We ran DFT-PBEsol on Cd<sub>3</sub>Mg<sub>2</sub>Ba (P4/mmm, #123) and found that its calculated band gap is 0.00 eV.
When WSi<sub>2</sub>C<sub>3</sub> (Cmc2<sub>1</sub>, #36) is calculated with hybrid DFT (HSE06), the calculated band gap is 0.00 eV.
When GaHg<sub>2</sub>RbTe<sub>4</sub> (I222, #23) is calculated with rSCAN, the calculated band gap is 1.39 eV.
We ran r2SCAN+SOC on cubic scandium dodecaboride and found that its calculated band gap is 0.00 eV. As measured, ScB12 (phase not stated) has a band gap of 0 eV (a metal, no gap).
When Nb<sub>2</sub>Ta<sub>2</sub>Ti<sub>2</sub>C<sub>3</sub> (C2/m, #12) (+0.75% biaxial strain in the (001) plane) is calculated with DFT-PBEsol, the calculated band gap is 0.00 eV.
When InSbSe2 (C2/m) is calculated with hybrid DFT (HSE06), the calculated band gap is 0.71 eV.
When C6H10Cl4N4Sn (P-1) is calculated with RS-DDH, the calculated band gap is 3.67 eV.
We ran revPBE0 on Ca<sub>4</sub>SSe<sub>3</sub> (R-3m, #166) and found that its calculated band gap is 3.82 eV.
When GaAlFe<sub>4</sub>La<sub>4</sub> (C2, #5) is calculated with HSEsol, the calculated band gap is 0.00 eV.
When MgCa<sub>4</sub>Te<sub>4</sub>S (Immm, #71) is calculated with DFT (LDA), the calculated band gap is 1.80 eV.
When Sb2As2Se3Te3 (R3m) is calculated with HSE12, the calculated band gap is 0.50 eV.
We ran hybrid DFT (HSE06) on Al<sub>3</sub>Cu<sub>3</sub>Pt (R3m, #160) and found that its calculated band gap is 0.00 eV.